Computed values

Task: estimate the DFT-HSE06 result for SnCd2HgS4 (space group I-4) (remark: doubtful: the cell and its end members may not have kept one structure).
Answer: energy of mixing from SnHg3S4 and SnCd3S4 in the I-42m structure 1.611 meV/atom

Task: estimate the DFT-HSE06 result for triclinic Zn₂HgMgTeSe₃ (space group P1).
Answer: volume 26.9 Å³ per atom

Task: estimate the DFT-r2SCAN result for the Cl_O defect (next to 1 Nb) in orthorhombic NbZrO₄F (space group P222₁) (1 in 16) (remark: doubtful).
Answer: net spin moment of the cell 0.331 μB and largest spin moment on one atom 0.078 μB

Q: What does DFT-r2SCAN give for Zn substituting for Ni (12-fold site) in LaZrNi8B2 (space group P6/mmm) (1 in 24)?
A: The density of states within about 0.4 eV of the Fermi level is 0.596 states/eV per atom.

Q: What does DFT-r2SCAN give for the S_O defect (site 2 of 3) in monoclinic NbBaP₂O₈ (space group C2/m) (1 in 24) (remark: doubtful: the average over energy may be far from the value at the Fermi level itself, and can even change the other way)?
A: The density of states within about 0.4 eV of the Fermi level is 0.452 states/eV per atom.

Q: What does DFT-r2SCAN give for Ti2MoCo (space group P4/mmm)?
A: The volume is 14.5 Å³ per atom.

Task: estimate the DFT-HSE06 result for the (100) tetragonal AlGa₃La surface (space group I4mm) (11.2 Å film).
Answer: work function 3.79 eV

Q: What does r²SCAN+SOC give for the (100) surface of LaPdZnGa2 (space group I-4m2) (8.7 Å film)?
A: The computed band gap is 0.00 eV.

Task: estimate the DFT-PBEsol result for the (100) orthorhombic MnV₂Ti surface (space group Immm) (7.3 Å film).
Answer: surface energy 2.89 J/m²

Q: What does PET-OMat-S (machine-learned potential) give for ZrNiSi (space group Pnma)?
A: The formation energy is -0.91 eV per atom.

Task: estimate the DFT (LDA) result for the W_Zr defect in monoclinic ZrSi₂ (space group C2/c) (1 in 10) (remark: doubtful: it includes the strain energy of another functional's geometry).
Answer: substitution energy 2.68 eV

Task: estimate the DFT-PBEsol result for the neutral v_Au defect (4-fold site) in tetragonal Zn₄Au₃PdBa₂ (space group P-4m2) (30-atom cell, from the pure elements).
Answer: formation energy 1.09 eV

Q: What does rMS-RPBEl give for orthorhombic Ag₃Y₄Ca₂ (space group Amm2)?
A: The density of states within about 0.4 eV of the Fermi level is 0.927 states/eV per atom.

Q: What does DFT (LDA) give for the neutral Hfᵢ defect in trigonal Sn₂Hf₂S₃Se₅ (space group P3m1) (36-atom cell, from the pure elements) (remark: doubtful: it includes the strain energy of another functional's geometry)?
A: The formation energy is -2.79 eV.

Q: What does RS-DDH give for the As_N defect (site 2 of 5) in rhombohedral AlN (space group R3m) (1 in 35)?
A: The computed widest gap near the Fermi level is 4.656 eV and the computed gap between filled and empty levels is 4.656 eV.
In the lab, undoped AlN (wurtzite, P63mc) shows a band gap of 6.1 eV (0 K).

Q: What does r²SCAN+SOC give for tetragonal Pt₄IrSc₅ (space group P4/mmm)?
A: The density of states within about 0.2 eV of the Fermi level is 0.526 states/eV per atom.

Task: estimate the DFT-PBEsol result for the (110) cubic InCuRhZr surface (space group F-43m) (11.3 Å film).
Answer: surface energy 1.62 J/m²

Q: What does DD-r²SCANH give for cubic NiCaRb₂F₆ (space group Fm-3m)?
A: The computed widest gap near the Fermi level is 10.48 eV, the computed gap between filled and empty levels is 10.48 eV and the largest spin moment on one atom is 1.855 μB.

Task: estimate the DFT (LDA) result for the (100) tetragonal PtRhW surface (space group I4mm) (4.1 Å film).
Answer: computed band gap 0.00 eV

Task: estimate the DFT-r2SCAN result for the neutral Va_Se defect (site 3 of 3) in a sheet of V₂Se₃ (30-atom cell, V-rich).
Answer: formation energy 0.34 eV

Q: What does r²SCAN+D3(BJ)-ATM give for the (100) tetragonal ordered ZrIn₀.₅Al₀.₅ surface (space group I-4m2) (8.3 Å film)?
A: The density of states within about 0.2 eV of the Fermi level is 0.751 states/eV per atom.

Task: estimate the TASK result for the (110) tetragonal Sn₃CdTe₄ surface (space group P4/mmm) (15.5 Å film) (remark: doubtful).
Answer: density of states within about 0.2 eV of the Fermi level 0.066 states/eV per atom

Task: estimate the r²SCAN+rVV10 result for the (101) tetragonal ZnNiTi₄ surface (space group P4/mmm) (11.4 Å film).
Answer: work function 3.24 eV

Task: estimate the vdW-DF2 result for the S_O defect (6-fold site) in orthorhombic CoLa₂O₄ (space group Cmce) (1 in 16) (remark: doubtful).
Answer: density of states within about 0.4 eV of the Fermi level 0.340 states/eV per atom, spin polarisation near the Fermi level -57.32 % and net spin moment of the cell 7 μB